amorphous InGaZnO4, O atom (bonded to 1 In, 1 Ga and 1 Zn; 2.59 Å from the defect) at an O vacancy holding one H (charge +1; as H on metal; the missing O was bonded to 2 Ga and 1 Zn; nearest metals Ga at 1.8 Å, Zn at 2.0 Å, Ga at 2.8 Å, In at 2.9 Å and In at 3.4 Å); DFT (r2SCAN) (remark: not checked against measurements; a learned potential made the glass; includes a lasting rearrangement of the glass; without the cell's charged background, about 0.2 eV higher per unit of positive charge; with the core hole its sign may differ); initial-state oxygen 1s core-electron binding energy minus its mean value in the film without defects 0.17 eV; initial-state O 1s core-level binding energy shift relative to the same atom in the defect-free structure 0.06 eV